trigonal Ba3ZrTi2O9 in P-3m1 was studied in r2SCAN, where its energy of formation equals -3.46 eV per atom.
orthorhombic MgIn2GeN4 in Pmn2_1 was studied in r2SCAN, where its bulk modulus equals 149 GPa.
The boron interstitial (B_i) in tetragonal Mn4Ni15Ga in P4/mmm was studied in r2SCAN, where its binding energy of one added B atom equals 0.44 eV, its volume that one added B atom takes up equals 8.2 Å³ and its change of the cell's net moment with one B atom added equals -0.82 μB.
trigonal Zn8SnGe7Te8O48 in P312 was studied in r2SCANh, where its volume equals 10.8 Å³ per atom.
monoclinic SrSb2O4 in C2/m was studied in G₀W₀@r2SCAN, where its calculated band gap by G0W0 equals 4.78 eV.
Ba24MnZr5O36 in P-3 was studied in r2SCAN, where its energy of formation equals -3.03 eV per atom.
A neutral vacancy on the oxygen sublattice (V_O) in trirutile ferrous tantalate was studied in r2SCAN, where its change of the net moment by a vacancy equals -2 μB.
Within HSE06, tetragonal GaSiO3 in I4_1/a is found to have a calculated least direct gap of 4.46 eV.